| compound | symmetry | case | theory | computed Eg^dir [eV] |
|---|---|---|---|---|
| (11-20) In2AlP3 surface | P3m1, #156 | 6.2 Å film | HSE06 | 1.501 |